Computed values

Fe<sub>6</sub>N (P-31m, #162) by OFR2 => net spin moment 1.84 Bohr magnetons per atom
AlMoF<sub>6</sub> (Fm-3m, #225) by DFT (LDA) => net spin moment 0.38 Bohr magnetons per atom
FeCuBr<sub>2</sub>I<sub>2</sub> (P1, #1) by SCAN0 => net spin moment 0.00 Bohr magnetons per atom
OsRb<sub>3</sub>O<sub>4</sub> (I4/mmm, #139) by PBEsol+SOC => net spin moment 0.12 Bohr magnetons per atom
Co<sub>2</sub>UGe<sub>2</sub> (I4/mmm, #139), +2.4% (001) biaxial strain, out-of-plane dimension fixed by DFT-PBEsol => net spin moment 0.60 Bohr magnetons per atom
CuMn<sub>5</sub>Ge<sub>2</sub> (Amm2, #38), -1% [010] uniaxial strain by hybrid DFT (HSE06) => net spin moment 2.49 Bohr magnetons per atom
Ir<sub>3</sub>MnO<sub>8</sub> (R-3m, #166), -1% [11-20] uniaxial strain by hybrid DFT (HSE06) (remark: doubtful: the cells may be in different spin or electronic states, so their differences needn't come from the stated change) => net spin moment 0.17 Bohr magnetons per atom
Mn4NiC2As (P-6m2), +1.6% biaxial strain in the (11-20) plane, other dimensions held by DFT-PBEsol => net spin moment 1.07 Bohr magnetons per atom
Ni<sub>2</sub>CoFe (Imm2, #44) by MVS => net spin moment 1.53 Bohr magnetons per atom
ErTi3N4 (P63/mmc) by hybrid DFT (HSE06) => net spin moment 0.31 Bohr magnetons per atom
Nb3Co8Pt (P3m1), at 12 GPa by DFT (r2SCAN) => net spin moment 0.81 Bohr magnetons per atom
Al<sub>3</sub>CoW<sub>4</sub> (Cm, #8), fixed Ti<sub>4</sub>CoAl<sub>3</sub> cell by DFT (r2SCAN) => net spin moment 0.25 Bohr magnetons per atom
InZnCe (P6<sub>3</sub>/mmc, #194), +1.5% (11-20) biaxial strain by DFT-PBEsol (remark: doubtful) => net spin moment 0.28 Bohr magnetons per atom
Cu<sub>7</sub>V (Fm-3m, #225) by DFT-PBEsol => net spin moment 0.35 Bohr magnetons per atom
Ba2TiRuO6 (I4/mmm) by DFT-PBEsol => net spin moment 0.20 Bohr magnetons per atom
FeRuBa<sub>2</sub>O<sub>6</sub> (Fm-3m, #225), -0.75% [111] uniaxial strain by hybrid DFT (HSE06) => net spin moment 0.80 Bohr magnetons per atom
Ti<sub>2</sub>SrEuO<sub>6</sub> (I-42m, #121), at 4 GPa by DFT-PBEsol => net spin moment 0.68 Bohr magnetons per atom
CoNiMo<sub>2</sub> (P4/mmm, #123), fixed Mo<sub>2</sub>RhCo cell by r2SCAN+rVV10 => net spin moment 0.23 Bohr magnetons per atom
BaFe2Sb4O14 (C2/c) by hybrid DFT (HSE06) => net spin moment 0.38 Bohr magnetons per atom
Zr<sub>2</sub>Pr<sub>2</sub>O<sub>5</sub>S<sub>2</sub> (I4/mmm, #139), +3% (001) biaxial strain by DFT (r2SCAN) => net spin moment 0.36 Bohr magnetons per atom
Ti<sub>2</sub>V<sub>2</sub>O<sub>7</sub> (Fd-3m, #227), fixed Al<sub>2</sub>Ti<sub>2</sub>O<sub>7</sub> cell by HSE12s => net spin moment 0.36 Bohr magnetons per atom
Fe<sub>2</sub>C (I4/mcm, #140), at 8 GPa by DFT (LDA) => net spin moment 0.93 Bohr magnetons per atom; vs experimental value: Fe2C (ε) at ambient pressure: saturation moment per atom 1.15 μB
Ti2CoCu (P4/mmm), on the lattice of Ti2CoAu by hybrid DFT (HSE06) => net spin moment 0.50 Bohr magnetons per atom
CoTi<sub>4</sub>Se<sub>8</sub> (C2/m, #12) by DFT (r2SCAN) => net spin moment 0.11 Bohr magnetons per atom